The (112) surface of SrZnF4 [I41/a] (ending in F over 2 F, from the bulk band edges) was studied in r2SCAN, where its ionization potential equals 8.93 eV.